sixfold-coordinated site on GaF$_3$(01$\bar{1}$2), ligand transfer F* + TiCl4 → Cl* + TiFCl3, which hands Cl to a top Ga atom (originally bonded to 6 F), 2.01 nm² cell | r2SCAN+rVV10 (remark: the saddle covers only part of the step; the saddle may be that of another motion) | Bader charge of the reacting Ga atom at the transition state: 2.20 e | Bader charge of the reacting F atom at the transition state: -0.66 e | Bader charge of the reacting Ti atom at the transition state: 2.13 e | Bader charge of the reacting Cl atom at the transition state: -0.56 e